First-principles data

FeCo (space group Cmmm), (0 1 0) surface plane, 4.0 Å thick film | PBEsol | net moment 2.28 μB per atom